Computed values

Ga2PdY3Mg3 (space group No. 157), neutral vacancy on the yttrium sublattice (VY), 27-atom host supercell
functional: r2SCAN
mean outward shift of the defect site's first shell of neighbours: -0.025 Å
largest shift of a host atom: 0.242 Å

Cu3In2 (space group P-3m1), neutral Cu vacancy (11-fold site), 45-atom cell
functional: r2SCAN
mean outward shift of the defect site's first shell of neighbours: -0.057 Å
largest shift of a host atom: 0.357 Å

cubic quadruple perovskite Mn7CaO12, neutral vacancy on the manganese sublattice (VMn) (6-fold site), 40-atom host supercell
functional: r2SCAN
remark: not the ground state
mean outward shift of the defect site's first shell of neighbours: 0.132 Å
largest shift of a host atom: 0.442 Å

ordered Sn0.125Ge0.875 (space group No. 115), neutral tin-on-germanium antisite (SnGe) (site 1 of 4), 32-atom host supercell
functional: r2SCAN
mean outward shift of the defect site's first shell of neighbours: 0.123 Å
largest shift of a host atom: 0.137 Å

Zn9AgCo2 (space group No. 123), neutral cobalt-on-zinc antisite (CoZn) (site 1 of 4), 48-atom host supercell
functional: r2SCAN
mean outward shift of the defect site's first shell of neighbours: -0.055 Å
largest shift of a host atom: 0.112 Å

SnCuPd (space group No. 139), neutral copper-on-tin antisite (CuSn), 30-atom host supercell
functional: r2SCAN
mean outward shift of the defect site's first shell of neighbours: -0.062 Å
largest shift of a host atom: 0.095 Å

MoTaSe2Te2 (space group No. 156), neutral vacancy on the molybdenum sublattice (VMo) (next to 6 Te), 36-atom host supercell
functional: rVV10
mean outward shift of the defect site's first shell of neighbours: -0.066 Å
largest shift of a host atom: 0.080 Å

Ni3InSnSe2 (space group R-3m), neutral Se vacancy, 28-atom cell
functional: r2SCAN
mean outward shift of the defect site's first shell of neighbours: -0.029 Å
largest shift of a host atom: 0.157 Å